Crystal & Symmetry & Functional & Remark & Excess enthalpy over a mechanical mixture of I$\bar{4}$m2 Zr$_2$SnSiO$_8$ and I$\bar{4}$m2 Ti$_2$SnSiO$_8$ [meV/atom] \\
\hline
ZrTiSnSiO$_8$ & I$\bar{4}$m2, #119 & DFT-PBEsol & doubtful: it includes the strain energy of another functional's geometry & 37.35 \\